Calculated properties

HSE06-D3(BJ)//r2SCAN+rVV10 with a ωB97M-V cluster correction predicts that the reaction Ta-O-H* + SiH3(NiPr2) → Ta-O-SiH3* + HNiPr2 (next cycle's ligand exchange; following O-H* + TaCl5 → O-TaCl4* + HCl and then O-TaCl4* + H2O → O-TaCl3(OH)* + HCl and then O-TaCl3(OH)* + H2O → O-TaCl2(OH)2* + HCl and then O-TaCl2(OH)2* + H2O → O-TaCl(OH)3* + HCl and then O-TaCl(OH)3* + H2O → O-Ta(OH)4* + HCl; the grafted Ta is bonded to one O and one OH of the surface) on α-cristobalite SiO2(101) with 4.9 single silanols per nm² (1.63 nm² cell) (remark: r2SCAN+rVV10 missed its lab check on barriers; a barrierless path may exist; a higher saddle may lie on the way; the saddle covers only a later part of the step; the saddle covers only part of the step) has a reverse activation energy relative to the adsorbed products of 0.45 eV.

rev-vdW-DF2//r2SCAN+rVV10 predicts that the etch step (*Si)Si(OH)3 + H2O2(g) → *Si(OH) + Si(OH)4(g) (H2O2 breaking the last Si-Si back bond; once the site has reacted with 2 H2O) on H-terminated Si(110) (one H per surface Si atom) (cell area 1.25 nm²) (remark: r2SCAN+rVV10 missed its lab check on barriers; a lower path may exist; may include the relief of strain in an etched pit) has a reverse activation energy relative to the adsorbed products of 7.40 eV.

r2SCAN+rVV10 gives the etch step *In + *OH + HF(g) + HF(g) → *In-F + HF(g) + H2O(g) (HF turning OH into H2O, with a second HF as the proton's relay) on hydroxylated bixbyite In$_2$O$_3$(111) with 3.4 bridging OH per nm² (cell area 1.78 nm²) (remark: not checked against measurements; a barrierless path may exist; a higher saddle may lie on the way; the saddle covers only a later part of the step; the saddle covers only part of the step; the saddle may be that of another motion) a reverse activation energy relative to the adsorbed products of 0.07 eV.

HSE06-D3(BJ)//r2SCAN+rVV10 predicts that the reaction O-H* + Ta(NMe2)5 → O-Ta(NMe2)4* + HNMe2 (first ligand exchange) on amorphous InGaZnO4 with 6.9 OH per nm² (1.16 nm² cell) (remark: r2SCAN+rVV10 missed its lab check on barriers; a barrierless path may exist; crowded by its periodic images; one patch of a glass that a learned potential made; other bonds change too; the saddle may be that of another motion) has a reverse activation energy from the adsorbed products of 1.52 eV.

r2SCAN+rVV10 predicts that the ligand transfer O* + COCl2 → O-COCl* + Cl*, which hands Cl to a top Al atom (originally bonded to 3 O) on clean α-Al$_2$O$_3$(0001) surface (1.37 nm² supercell) (remark: not checked against measurements; includes a rearrangement of the surface; the barrier may be largely the molecule's release from another site) has an activation energy of the reverse reaction of 2.15 eV.

HISS predicts that a near-interface Si dangling bond with three Si back-bonds at SiO$_2$/Si(001) in model 3 (0.8 Å into the Si from interface 2, total charge 0, reaction: Si• + H2O → Si-OH + H) (remark: one path at one site in one model; the bonds that change differ from those named; the released atom ends up bonded, not free; the products have a lower arrangement; not checked against measurements) has a reverse reaction barrier of 1.07 eV.

rev-vdW-DF2//r2SCAN+rVV10 gives the reaction Si2H5* → SiH(SiH3)* + H* (decomposition of an adsorbed fragment; the group's H moves to a surface Si atom that is three or more bonds from its site, and its Si atom bonds to a surface Si atom that is bonded to its site) at the two atoms of one dimer (Si-Si2H5 and Si-H) on otherwise clean Si$_{0.5}$Ge$_{0.5}$(001)(2×1) of an unrelaxed epilayer lattice-locked to silicon, −2.0% biaxial strain (2.36 nm² supercell) (remark: r2SCAN+rVV10 missed its lab check on barriers; a lower path may exist; a spin crossing wasn't calculated; a state with two lone dangling bonds may have a lower, spin-polarized form; a structure isn't fully relaxed; one random arrangement of the alloy) an activation energy of the reverse reaction of 0.53 eV.

HSE06 hybrid DFT predicts that a Ge dangling bond with mixed back-bonding (two Si, one Ge) near SiO$_2$-covered relaxed Si$_{0.25}$Ge$_{0.75}$(001) (0.9 Å into the Si0.25Ge0.75 from interface 1, total charge 0, reaction: Ge-H → H in one of that atom's back bonds) (remark: one path at one site in one model; the products have a lower arrangement; this method missed its lab check) has a reverse reaction barrier of 0.25 eV and a total-energy change from initial to final state of 1.39 eV.

rev-vdW-DF2//r2SCAN+rVV10 gives the reaction O-H* + GaEt3 → O-GaEt2* + C2H6 (first ligand exchange) on hydroxylated wurtzite ZnO(0001), with 5.6 bridging OH per nm² (1.08 nm² cell) (remark: r2SCAN+rVV10 missed its lab check on barriers; the polar slab has an unscreened field) an activation energy of the reverse step, largest rise from a minimum to a saddle of 1.50 eV.

rev-vdW-DF2//r2SCAN+rVV10 predicts that the ligand transfer O* + SO2Cl2 → O-SO2Cl* + Cl*, which hands Cl to a top Y atom (originally bonded to 5 O) on clean Y$_2$O$_3$(111) surface of the bixbyite phase (1.94 nm² supercell) (remark: not checked against measurements; a barrierless path may exist; a higher saddle may lie on the way; the saddle covers only a later part of the step; the saddle covers only part of the step) has an activation energy of the reverse reaction of 1.31 eV.

RPBE//r2SCAN+rVV10 predicts that the reaction O-ZnMe* + H2O → O-Zn(OH)* + CH4 (co-reactant's ligand exchange; following O-H* + ZnMe2 → O-ZnMe* + CH4; the grafted Zn is bonded to one O and one OH of the surface) on hydroxylated rutile SnO2(110), with 4.7 terminal OH and 4.7 bridging OH per nm² (1.29 nm² cell) (remark: r2SCAN+rVV10 missed its lab check on barriers; other bonds change too; sensitive to the slab's thickness) has a reverse activation energy from the adsorbed products of 1.35 eV.

r2SCAN+rVV10 gives a near-interfacial V_O center in the SiO$_2$ (amorphous)/β-Ga$_2$O$_3$($\bar{2}$01) stack (1.7 Å into the β-Ga2O3 from interface 1, total charge 0, reaction: the O vacancy + H2 → 2 H on its cations) (remark: one path at one site in one model; not checked against measurements) a reverse reaction barrier of 1.94 eV.

HSE06-D3(BJ)//r2SCAN+rVV10 predicts that the reaction SiH2Cl2(g) → SiHCl2* + H* (dissociative adsorption; SiHCl2 goes to the Sn atom and H to the Ge atom) at the two atoms of one dimer (bare Ge and bare Sn) on otherwise H-covered Ge(001)-2×1 (2.56 nm² cell) (remark: r2SCAN+rVV10 missed its lab check on barriers; one fragment hasn't reached its own site; the product isn't quite the equation's; the saddle may be that of another motion) has a reverse barrier from an intermediate of 0.88 eV.

LC-ωPBE gives a Ge dangling bond (backed by two Ge and one O) near the interface of GeO2 on Ge(001) (0.9 Å into the Ge from interface 1, total charge 0, reaction: Ge• + HF → Ge-F + H) (remark: one path at one site in one model; a route with other bond changes is lower; the path isn't fully converged; the climb out of an intermediate well exceeds this barrier; more than one step, with one saddle converged; the path dips below its end; not checked against measurements) a reverse reaction barrier of 0.31 eV.

RPBE gives an O vacancy near the interface of amorphous La2O3 on amorphous SiO2 (1.2 Å into the amorphous SiO2 from interface 1, total charge 0, reaction: Si-Si + HF → Si-F + H-Si) (remark: one path at one site in one model; may include a change elsewhere in the stack; the products have a lower arrangement; not checked against measurements) a reverse reaction barrier of 2.13 eV and a total-energy change from initial to final state of -0.70 eV.

rev-vdW-DF2//r2SCAN+rVV10 predicts that the etch step (*N)3Si(NH2) + HF(g) → (*N)2SiF(NH2) + *NH (HF breaking the Si-N back bond) on amorphous Si3N4 with 4.3 NH2 and 4.3 NH per nm² (at the Si that starts bonded to N at 1.73, N at 1.73, N at 1.79 and N at 1.79 Å, whose 1.79 Å bond breaks, 1.16 nm² cell) (remark: r2SCAN+rVV10 missed its lab check on barriers; a higher saddle may lie on the way; its edge-sharing tetrahedra may be unusually reactive; one patch of a glass that a learned potential made; one site of one small amorphous model; the product has a lower form; the surface is metastable, as it has a lower form) has a reverse barrier height of 1.49 eV.